Calculated properties

the aqueous cleavage of the Si-Si bond of Si(SiH3)F2-SiH3 (a cluster model of silicon) by OH⁻, 2 further explicit waters, etchant at 1 mol/L, associative path / LC-ωPBE-D3(BJ)/SMD//B3LYP-D4 (remark: this method missed its lab check) / Gibbs free energy barrier at 25 °C (largest rise from the reactants or any preceding minimum) 54.5 kJ/mol / log10 of the reaction rate per bond in 1/s from the Eyring equation at 25 °C with 1 M etchant 3.2
peracetic acid (PAA) oxidation of the Si–Si bond of the Si model cluster Si(OH)3–SiH2F in aqueous solution, 3 additional explicit water molecules, 1 M etchant, stepwise oxidation / PBE0-D3(BJ)/SMD//B3LYP-D4 (remark: this method missed its lab check; a lower path may exist) / Gibbs free energy barrier at 25 °C (largest rise from the reactants or any preceding minimum) 47.6 kJ/mol / log10 of the reaction rate per bond in 1/s from the Eyring equation at 25 °C with 1 M etchant 4.5